Calculated properties

According to DFT-HSE06, CsRb2AsF6 in R3, No. 146 has a calculated min. direct gap of 6.270 eV.
According to DSH, CaZrTi2O7 in C2, No. 5 has a calculated min. direct gap of 7.183 eV.